Calculated properties

With r2SCAN+rVV10, we obtain for SiH2(NHtBu)2 adsorbed on β-Si3N4(0001) with 6.0 OH and 6.0 NH per nm² (coverage 0.67 per nm², intact) (remark: the surface is metastable, as it has a lower form) a surface distortion energy of 0.27 eV, an adsorbate distortion energy of 0.09 eV, a ΔE$_{int}$ of the deformed adsorbate and slab of -1.26 eV and a ΔE$_c$,nl on adsorption (nonlocal dispersion term) of -0.51 eV.
Calculations on pyridine adsorbed on amorphous SiO2 with 4.1 Si-CH3 per nm² (not dissociated, surface concentration 0.69E14 cm-2) with r2SCAN+rVV10 (remark: one small patch, and a learned potential made the glass) yield a surface distortion energy of 0.04 eV, an adsorbate distortion energy of 0.00 eV, a ΔE$_{int}$ of the deformed adsorbate and slab of -0.66 eV and a ΔE$_c$,nl on adsorption (nonlocal dispersion term) of -0.48 eV.
Calculations on HNMe2 adsorbed on bare monoclinic HfO2(-111) (not dissociated, surface concentration 0.76E14 cm-2) with r2SCAN+rVV10 yield a surface distortion energy of 0.21 eV, an adsorbate distortion energy of 0.03 eV, a ΔE$_{int}$ of the deformed adsorbate and slab of -1.92 eV and a ΔE$_c$,nl on adsorption (nonlocal dispersion term) of -0.32 eV.
Calculations on Si(OEt)4 adsorbed on bare rutile TiO2(110) (not dissociated, surface concentration 0.87E14 cm-2) with r2SCAN+rVV10 (remark: at best metastable, as a reacted form is lower in r2SCAN+rVV10) yield a surface distortion energy of 0.46 eV, an adsorbate distortion energy of 0.43 eV, a ΔE$_{int}$ of the deformed adsorbate and slab of -3.02 eV and a ΔE$_c$,nl on adsorption (nonlocal dispersion term) of -0.88 eV.
Calculations on PhEt adsorbed on hydroxylated α-Al2O3(0001), with 15.3 bridging OH per nm² (not dissociated, surface concentration 0.73E14 cm-2) with r2SCAN+rVV10 yield a surface distortion energy of 0.03 eV, an adsorbate distortion energy of 0.04 eV, a ΔE$_{int}$ of the deformed adsorbate and slab of -0.75 eV and a ΔE$_c$,nl on adsorption (nonlocal dispersion term) of -0.44 eV.
With r2SCAN+rVV10, we obtain for atomic O adsorbed on InP(100)-(2×2), ending in P dimers with one H each (at an adsorbate coverage of 0.72 per square nanometre) (remark: a bond of the surface opens) a surface distortion energy of 0.69 eV, a ΔE$_{int}$ of the deformed adsorbate and slab of -6.11 eV, a ΔE$_c$,nl on adsorption (nonlocal dispersion term) of -0.06 eV, a change in zero-point energy upon adsorption of 0.09 eV and a highest harmonic vibrational frequency of the adsorbate of 990 cm-1.
With r2SCAN+rVV10, we obtain for W(NtBu)2(NMe2)2 adsorbed on bare cubic TaN(100), distorted (not dissociated, surface concentration 0.65E14 cm-2) (remark: the thin slab distorts; the surface is metastable, as it has a lower form; at best metastable, as a reacted form is lower in r2SCAN+rVV10; a bond of the surface opens) a surface distortion energy of 2.79 eV, an adsorbate distortion energy of 3.36 eV, a ΔE$_{int}$ of the deformed adsorbate and slab of -10.97 eV and a ΔE$_c$,nl on adsorption (nonlocal dispersion term) of -1.46 eV.
With r2SCAN+rVV10, we obtain for Hf(OtBu)4 adsorbed on Mo(110), with half a layer of O in threefold hollows (2×1) (not dissociated, surface concentration 0.55E14 cm-2) (remark: at best metastable, as a reacted form is lower in r2SCAN+rVV10) a surface distortion energy of 0.58 eV, an adsorbate distortion energy of 2.17 eV, a ΔE$_{int}$ of the deformed adsorbate and slab of -4.42 eV and a ΔE$_c$,nl on adsorption (nonlocal dispersion term) of -1.63 eV.
Calculations on clean p(2×2) Si(100) with tilted (buckled) surface dimers and adsorbed GeH$_4$ (not dissociated, surface concentration 0.85E14 cm-2) with r2SCAN+rVV10 (remark: at best metastable, as a reacted form is lower in r2SCAN+rVV10) yield a surface distortion energy of 0.09 eV, an adsorbate distortion energy of 0.14 eV, a ΔE$_{int}$ of the deformed adsorbate and slab of -0.71 eV, a ΔE$_c$,nl on adsorption (nonlocal dispersion term) of -0.19 eV, a change in zero-point energy upon adsorption of 0.02 eV and a highest harmonic vibrational frequency of the adsorbate of 2216 cm-1.
With r2SCAN+rVV10, we obtain for HCOOH/hydroxylated bixbyite Y$_2$O$_3$(111), bridging OH density 3.1 nm⁻² (not dissociated, surface concentration 0.52E14 cm-2) (remark: at best metastable, as a reacted form is lower in r2SCAN+rVV10) a surface distortion energy of 0.94 eV, an adsorbate distortion energy of 2.57 eV, a ΔE$_{int}$ of the deformed adsorbate and slab of -5.05 eV, a ΔE$_c$,nl on adsorption (nonlocal dispersion term) of -0.24 eV, a change in zero-point energy upon adsorption of 0.04 eV and a highest harmonic vibrational frequency of the adsorbate of 3806 cm-1.
With r2SCAN+rVV10, we obtain for PCl3 adsorbed on bare Co(0001) (coverage 1.19 per nm², intact) (remark: at best metastable, as a reacted form is lower in r2SCAN+rVV10) a surface distortion energy of 0.06 eV, an adsorbate distortion energy of 0.08 eV, a ΔE$_{int}$ of the deformed adsorbate and slab of -1.97 eV, a ΔE$_c$,nl on adsorption (nonlocal dispersion term) of -0.49 eV, a change in zero-point energy upon adsorption of 0.01 eV and a highest harmonic vibrational frequency of the adsorbate of 498 cm-1.
With r2SCAN+rVV10, we obtain for SiH3(NMe2) adsorbed on Si0.5Ge0.5(100)-(2×1), with one H on each dimer atom (not dissociated, surface concentration 0.82E14 cm-2) (remark: one random arrangement of the alloy) a surface distortion energy of 0.00 eV, an adsorbate distortion energy of 0.01 eV, a ΔE$_{int}$ of the deformed adsorbate and slab of -0.37 eV and a ΔE$_c$,nl on adsorption (nonlocal dispersion term) of -0.25 eV.